{"compound": "Li3Zn2Be2Al3S10", "space_group": "Pna2_1", "method": "r²SCAN, averaged at 300 K, over all directions", "average hole effective mass [mₑ]": 1.92}
{"compound": "GaAlAs2O8", "space_group": "P-31m", "method": "r²SCAN+rVV10, averaged at 300 K", "average hole effective mass [mₑ]": 3.97}
{"compound": "LiZnBeAlSe4", "space_group": "Pc", "method": "r²SCAN+rVV10, without spin-orbit coupling, averaged at 300 K, over all directions", "average hole effective mass [mₑ]": 1.20}
{"compound": "Cs5AuI4", "space_group": "C2/m", "method": "r²SCAN+rVV10, without spin-orbit coupling, averaged at 300 K, over all directions", "average hole effective mass [mₑ]": 4.42}
{"compound": "ordered Ga0.25Al0.75N", "space_group": "Cm", "method": "r²SCAN+rVV10, averaged at 300 K", "average hole effective mass [mₑ]": 1.26}
{"compound": "Zn2TiO4", "space_group": "I-42d", "method": "r²SCAN+rVV10, averaged at 300 K", "average hole effective mass [mₑ]": 4.22}
{"compound": "HfGeO4", "space_group": "I41/a", "method": "r²SCAN+rVV10, averaged at 300 K", "average hole effective mass [mₑ]": 3.32}
{"compound": "LiCuAl2S4", "space_group": "I-4", "method": "r²SCAN, averaged at 300 K, over all directions", "average hole effective mass [mₑ]": 5.85}
{"compound": "Pr4PdO7", "space_group": "C2/m", "method": "r²SCAN+rVV10, without spin-orbit coupling, averaged at 300 K, over all directions", "average hole effective mass [mₑ]": 1.96}
{"compound": "2H-CuScO2", "space_group": "P63/mmc", "method": "a calculation of effective masses (r²SCAN on HSE06's structure, without spin-orbit coupling)", "average hole effective mass [mₑ]": 3.28, "hole effective mass in the lightest direction [mₑ]": 2.43, "largest principal effective mass of holes [mₑ]": 11.18, "m*_DOS,h [mₑ]": 19.74, "VB1–VB2 splitting at the VBM [eV]": 0.00, "minimum VB1–VB2 splitting over states near the VBM [eV]": 0.00}
{"compound": "orthorhombic SiS2", "space_group": "Ibam", "method": "r²SCAN+rVV10, without spin-orbit coupling, averaged at 300 K, over all directions", "average hole effective mass [mₑ]": 1.81}
{"compound": "Li2TeO4", "space_group": "P21/c", "method": "r²SCAN+rVV10, averaged at 300 K", "average hole effective mass [mₑ]": 2.12}
{"compound": "BaPbS2", "space_group": "Amm2", "method": "r²SCAN+rVV10, without spin-orbit coupling, averaged at 300 K, over all directions", "average hole effective mass [mₑ]": 0.64}
{"compound": "Cd(OH)Cl", "space_group": "P6_3mc", "method": "r²SCAN+rVV10, averaged at 300 K", "average hole effective mass [mₑ]": 2.16}
{"compound": "LiZn2AlS4", "space_group": "Pc", "method": "r²SCAN, averaged at 300 K, over all directions", "average hole effective mass [mₑ]": 1.27}
{"compound": "Ga(NH2)F2", "space_group": "Cc", "method": "r²SCAN, averaged at 300 K, over all directions", "average hole effective mass [mₑ]": 2.53}
{"compound": "NaBiTiO4", "space_group": "P2/c", "method": "r²SCAN+rVV10, without spin-orbit coupling, averaged at 300 K, over all directions", "average hole effective mass [mₑ]": 2.11}
{"compound": "GaAsO4", "space_group": "Pnma", "method": "r²SCAN+rVV10, averaged at 300 K", "average hole effective mass [mₑ]": 2.95}
{"compound": "GeSi2O6", "space_group": "Pnma", "method": "r²SCAN+rVV10, averaged at 300 K", "average hole effective mass [mₑ]": 2.35}
{"compound": "GeAs2O7", "space_group": "P-1", "method": "r²SCAN+rVV10, averaged at 300 K", "average hole effective mass [mₑ]": 8.21}
{"compound": "NaBiTi2O6", "space_group": "I4mm", "method": "r²SCAN, averaged at 300 K, over all directions", "average hole effective mass [mₑ]": 1.58}
{"compound": "ScSbO4", "space_group": "P-42_1m", "method": "r²SCAN+rVV10, averaged at 300 K", "average hole effective mass [mₑ]": 1.80}
{"compound": "NH4Rb4Mn2Cl9", "space_group": "I-4m2", "method": "r²SCAN+rVV10, without spin-orbit coupling, averaged at 300 K, over all directions", "average hole effective mass [mₑ]": 10.11}
{"compound": "Ti(IO3)4", "space_group": "P-1", "method": "r²SCAN+rVV10, averaged at 300 K", "average hole effective mass [mₑ]": 3.16}
{"compound": "Cs12Ag6Bi5AuCl36", "space_group": "C2/m", "method": "r²SCAN, averaged at 300 K, over all directions", "average hole effective mass [mₑ]": 0.71}
{"compound": "ZnAl2As2Te", "space_group": "Cmc2_1", "method": "r²SCAN, without spin-orbit coupling, averaged at 300 K, over all directions", "average hole effective mass [mₑ]": 0.65}
{"compound": "LiGaSe2", "space_group": "P4_12_12", "method": "r²SCAN+rVV10, without spin-orbit coupling, averaged at 300 K, over all directions", "average hole effective mass [mₑ]": 0.93}
{"compound": "realgar (As4S4)", "method": "r²SCAN, without spin-orbit coupling, averaged at 300 K, over all directions", "average hole effective mass [mₑ]": 1.38}
{"compound": "Be4ZrN4", "space_group": "P4/nbm", "method": "r²SCAN, without spin-orbit coupling, averaged at 300 K, over all directions", "average hole effective mass [mₑ]": 0.51}
{"compound": "InBrCl2", "space_group": "C2/c", "method": "r²SCAN+rVV10, averaged at 300 K", "average hole effective mass [mₑ]": 4.71}
{"compound": "InGa3(BO3)4", "space_group": "R-3", "method": "r²SCAN+rVV10, averaged at 300 K", "average hole effective mass [mₑ]": 3.85}
{"compound": "Ag2CuPO4", "space_group": "P1", "method": "r²SCAN, without spin-orbit coupling, averaged at 300 K, over all directions", "average hole effective mass [mₑ]": 3.23}